Calculated properties

bond scission of adsorbed CH3C(CH2)(CH3)N that gives CH3C(CH2)CH3* and N* on molybdenum (110) / optB88-vdW//rev-vdW-DF2 (remark: the same calculation in rev-vdW-DF2 missed its lab check) / transition-state energy relative to the adsorbed reactant: 0.67 eV
reaction Si(CH3)2(N(C(CH3)(NCH3))(CH3))* → Si(CH3)(N(C(CH3)(NCH3))(CH3))* + CH3* on Ru(0001) / rev-vdW-DF2 (remark: this method missed its lab check) / transition-state energy relative to the adsorbed reactant: 0.44 eV